DFT results

| compound | space group | theory | result |
|---|---|---|---|
| Np₃O₁₂PbTl₂ | R3̄m, #166 | r2SCAN | average volume per atom 17.1 A^3/atom |
| CuIn₈Sr₂ | P4/mmm, #123 | r2SCAN | real part of the dielectric function at 633 nm -23; imaginary part of the dielectric function at 633 nm 18 |